[HSE06@PBE] HfZrGe₂O₈ (space group C2), neutral interstitial F atom (Fᵢ), 24-atom cell: calculated largest eigenvalue gap in the neighborhood of the Fermi level = 4.368 eV, calculated energy separation between the highest filled and lowest empty states = 1.105 eV, total spin moment per cell = 1 Bohr magnetons, largest on-site spin moment = 0.194 Bohr magnetons